- CaIn4 (space group Imma): DFT (r2SCAN) elastic constant (C44) 7.4 GPa, elastic constant (C55) 15.1 GPa, elastic constant (C66) 14.1 GPa
- KPbF3 (space group P213): DFT (r2SCAN) calculated band gap 4.63 eV
- sodium sulphate-V: DFT (r2SCAN) mean Bader charge (Na) 0.90 e, mean Bader charge (S) 4.07 e, mean Bader charge (O) -1.47 e
- Hf4CoNiP2 (space group Pm): DFT (r2SCAN) volume 16.1 Å³ per atom
- Ruddlesden–Popper Sr4Cr3O10: r2SCAN+U shifted to the HSE06 gap refractive index at 589 nm (across c) 2.40, refractive index at 589 nm (along c) 3.70
- WFe2Pt (space group I-4m2): DFT (r2SCAN) shear modulus 85.5 GPa, Young's modulus 229 GPa, Poisson ratio 0.34, density 15.1 g/cm³, hydrostatic bulk modulus 236 GPa, universal anisotropy index 2.5
- Na3Sc3SnO8 (space group R-3m): r2SCAN shifted to the HSE06 gap refractive index at long wavelengths 1.82, electronic permittivity 3.32, refractive index at 589 nm 1.85, birefringence at long wavelengths 0.125, birefringence at 589 nm 0.134, Abbe number 39
- Cs2KRhI6 (space group Fm-3m): r2SCAN+rVV10 electron density of states mass 1.2 m_e, effective density of conduction states at 300 K 3.2e+19 per cm³, distance to the next conduction band 0.52 eV, hole mass 1.4 m_e, hole density of states mass 5.3 m_e, effective density of valence states at 300 K 3e+20 per cm³